Calculated properties

Q: What does HSE06+BSE give for CaMgC2N4 in P2/m?
A: The binding energy of the lowest direct exciton is 0.972 eV and the refractive index at 589 nm with excitons is 1.917.

Q: What does WC give for Ba2 O6 Sb1 Zn1 in Fm-3m, cubic (in the unit cell of Ba2MgSbO6)?
A: The density of states within about 0.2 eV of the Fermi level is 0.959 states/eV per atom.

Q: What does DFT-LDA give for Cs1 O1 Rb1 in F-43m, cubic?
A: The theoretical band gap is 1.7 eV.

Q: What does vdW-DF-cx give for Ge1 Ir1 Li1 Zr1 in F-43m, cubic?
A: The formation energy is -0.8 eV per atom.